We ran LDA on triclinic Br₂Cl₄InLiNa₂ (P1) and found that its enthalpy of mixing ΔH_mix from the R3 end members Na₂LiInBr₆ and Na₂LiInCl₆ is -1.591 meV per atom.